formula  space group  functional  result
monoclinic K2Au2P2Se6  C2/m, monoclinic  r²SCAN+rVV10  mean K Bader volume 21.6 Å³; mean Au Bader volume 29.1 Å³; mean P Bader volume 14.7 Å³; mean Se Bader volume 31.4 Å³
rhombohedral HoAu3Al7  R-3c, rhombohedral  r2SCAN  D(EF) 0.18 per eV per atom
RbInI2  R-3m  r²SCAN+rVV10  formation enthalpy -1.07 eV/atom
monoclinic C7H8ClNO3S  Cc, monoclinic  r²SCAN+rVV10  main component Vzz of the EFG tensor at N 3.33 ×10²¹ V/m²; EFG asymmetry (N) 0.19; N quadrupolar coupling constant CQ (absolute value) 1.64 MHz; highest pure quadrupole resonance frequency of nitrogen 1.31 MHz; main component Vzz of the EFG tensor at S 1.11 ×10²¹ V/m²; EFG asymmetry (S) 0.21